Simulation summary

Compound	Symmetry	Case	Functional	Calculated widest gap in the density of states around E_F [eV]	Calculated energy gap between occupied and unoccupied states [eV]	Total magnetic moment per cell [Bohr magnetons]	Maximum atom-resolved spin moment [Bohr magnetons]
Ba4MnO8Ta	Cmmm	neutral hydrogen in an interstitial position (H_i), 28-atom simulation cell	B1WC	1.738	1.738	9	4.434
Sr2IrNiO6	I4/m	K substituting for Sr, 1 in 8	HSE06	1.262	0.000	19	1.794